Computed values

rev-vdW-DF2 predicts that GeSb2Te4 (space group R3m) has a volume of 31 Å³/atom. revPBE predicts that a slab model of the (10-10) surface of NaHg2 (slab thickness of about 14 Å) has a density of states within about 0.2 eV of the Fermi level of 0.393 states/eV per atom. LDA gives CdSnPbCl6 (space group P312) a transverse speed of sound in a polycrystal of 1.480 km/s and an elastic Debye temperature of 168.0 K. PBE predicts that Pt2Ga3 (space group P-3m1) has a density of states within about 0.4 eV of the Fermi level of 0.228 states/eV per atom.